DFT results

r²SCAN run on silver sesquioxide [Fdd2] (remark: without LO-TO splitting) finished: top zone-centre optical mode = 579 cm^-1